DFT results

We ran r2SCAN on tetragonal K<sub>3</sub>LiFe<sub>2</sub>F<sub>9</sub> (P4/mmm, tetragonal) and found that its net magnetic moment is 0.00 μB/atom.
When BaSrZr2O6 (Amm2) (started as Amm2) is calculated with MACE-MPA-0 (machine-learned potential), the lowest optical phonon at the zone centre (negative if imaginary) is -38.89 cm⁻¹.